## ZB gallium(III) arsenide, hydrogen-nitrogen pair (H_i–N_As), charge 0, spin 1/2, about C3v symmetry, nucleus: As with 4 Ga at 2.45 Å, 6.08 Å from the atom with the most spin, mean of 3 alike
HSE results
remark: the isotropic part lacks core polarization; in a test radical the isotropic part was over 25% off the all-electron value
⁷⁵As principal hyperfine coupling constant of smallest magnitude: 47.9 MHz
⁷⁵As principal hyperfine coupling constant of intermediate magnitude: 49.0 MHz
⁷⁵As A-tensor principal value A3 (ordered by increasing magnitude): 66.7 MHz